DFT results

According to SCAN, GaGePSe (P3m1) has a hole effective mass (harmonic mean over directions) of 0.246 m_e.
According to r²SCAN, PbCd5Se4Te2 (P3m1) has a hole effective mass (harmonic mean over directions) of 0.355 m_e.
According to GGA-PBEsol, Ca2MoO5 (I4mm) has a hole effective mass (harmonic mean over directions) of 2.297 m_e.
According to SCAN, LiMgNaSe4Zr (P2/m) (-1.5% strain along the [100] axis, no transverse cell relaxation) has a hole effective mass (harmonic mean over directions) of 0.468 m_e.
According to mBJ, KYHfTiO6 (F-43m) has a hole effective mass (harmonic mean over directions) of 1.367 m_e.
At the r2SCAN+D3(BJ)-ATM level, C14H12Br4 (P-1) (remark: doubtful) shows a hole effective mass (harmonic mean over directions) of 1.986 m_e.
According to MS-PBEl, CsKS (Pnma) has a hole effective mass (harmonic mean over directions) of 2.134 m_e.
According to GGA-PBEsol, Ca2TaN3 (C2/m) has a hole effective mass (harmonic mean over directions) of 0.515 m_e.
At the GGA-PBEsol level, AuCa2P (R3m) (remark: doubtful: the gap is so narrow that the bands may be inverted) shows a hole effective mass (harmonic mean over directions) of 0.572 m_e.
At the SCAN level, ordered MgSe0.125Te0.875 (Pmm2) (uniaxial strain ε = +3% along [010]) shows a hole effective mass (harmonic mean over directions) of 0.481 m_e, an energy difference ΔE with respect to the unstrained lattice of 3.348 meV atom⁻¹ and a σ_uniaxial (tensile > 0) of 1.106 GPa.
According to TASK, cubic CaSiO3 perovskite (Pm-3m) (remark: doubtful) has a hole effective mass (harmonic mean over directions) of 1.422 m_e.
At the GGA-PBEsol level, Mg2Mn2S3Se (C2/m) shows a hole effective mass (harmonic mean over directions) of 0.588 m_e and a maximum atom-resolved spin moment of 4.122 μB.
According to GGA-PBEsol, PbGeSi4N8 (Pm) (remark: doubtful) has a hole effective mass (harmonic mean over directions) of 1.702 m_e.
According to LDA, Al6As2PSb3 (Cm) has a hole effective mass (harmonic mean over directions) of 0.224 m_e.
At the PBEsol+D3(BJ) level, SiBr4 (I-43m) (at 2 GPa) shows a hole effective mass (harmonic mean over directions) of 1.135 m_e.
According to rMS-RPBEl, C4H7N3S2 (P21/c) (remark: doubtful: the cells may differ in a second way, such as a distortion that only some of them made, so their differences needn't come from the stated change) has a hole effective mass (harmonic mean over directions) of 1.567 m_e.
At the vdW-DF-C09 level, AlBaO4Y (Imma) shows a hole effective mass (harmonic mean over directions) of 1.247 m_e.
At the r2SCAN+D3(BJ) level, ordered GaTe0.5Se0.25S0.25 (R3m) shows a hole effective mass (harmonic mean over directions) of 0.323 m_e, an isotropic shear modulus μ (Hill approximation) of 18.66 GPa, a Young's modulus E in the Hill approximation of 46.10 GPa, a C11 of 92.48 GPa and a C12 of 23.42 GPa.
According to GGA-PBEsol, C4H7BrINTe2 (Cc) (at 3 GPa) has a hole effective mass (harmonic mean over directions) of 2.129 m_e.
According to r2SCAN+D3(BJ), C4H5BrN2O (P-1) (at 2 GPa) has a hole effective mass (harmonic mean over directions) of 2.603 m_e.
At the mTASK level, C10H4Cl2N2S (P-1) (at 3 GPa) (remark: doubtful) shows a hole effective mass (harmonic mean over directions) of 1.381 m_e.
At the PBEsol+D3 level, RbBaCl3 (R-3) (remark: doubtful) shows a hole effective mass (harmonic mean over directions) of 5.127 m_e.
At the SOGGA11 level, GaBr2 (gallium dibromide) (C2/m) shows a hole effective mass (harmonic mean over directions) of 1.194 m_e and a median photon energy of the optical transitions of 7.300 eV.
According to r2SCAN-L, InAl4P4Sb (R3m) (+3% biaxial strain in the (0001) plane, other dimensions held) has a hole effective mass (harmonic mean over directions) of 0.305 m_e, an energy difference ΔE with respect to the unstrained lattice of 21.36 meV atom⁻¹ and a mean in-plane stress σ∥ (positive = tensile) of 4.771 GPa.
According to HSE06, Cs2UO2Cl4 (cesium uranyl chloride) (C2/m) (+0.75% biaxial strain parallel to (001)) (remark: doubtful: the differences between the cells may be largely numerical noise or rounding) has a hole effective mass (harmonic mean over directions) of 4.254 m_e.
According to r2SCAN+D3(BJ), Hf2Zr2S7Se (P3m1) (+1% uniaxial strain along [0001]) has a hole effective mass (harmonic mean over directions) of 0.333 m_e, an energy difference ΔE with respect to the unstrained lattice of 0.171 meV atom⁻¹ and a σ_uniaxial (tensile > 0) of 0.344 GPa.
According to rVV10, C18H16N4O2 (P-1) (at 6 GPa) (remark: doubtful) has a hole effective mass (harmonic mean over directions) of 4.739 m_e.
At the r²SCAN level, As3AuO6 (C2/m) (at 2 GPa) (remark: doubtful) shows a hole effective mass (harmonic mean over directions) of 0.865 m_e.
At the r²SCAN level, BBaBiS4 (C2/m) shows a hole effective mass (harmonic mean over directions) of 0.800 m_e.
According to r²SCAN, GeHgLi2S3Se (P1) (P1-ordered, unlike-pair fraction 50%) (remark: doubtful) has a hole effective mass (harmonic mean over directions) of 0.591 m_e.
At the GGA-PBEsol level, a 2D slab of ordered In0.75Ga0.25Te (uniaxial Δa/a0 = -1.5%, with a the shortest lattice vector) shows a hole effective mass (harmonic mean over directions) of 0.230 m_e, an energy difference ΔE with respect to the unstrained lattice of 1.325 meV atom⁻¹ and a uniaxial stress (tension positive) of -0.716 N/m.
According to HSE06, palmierite-type strontium orthovanadate ((0001) plane strained biaxially by +3%, remaining dimensions unchanged) (remark: doubtful) has a hole effective mass (harmonic mean over directions) of 2.301 m_e.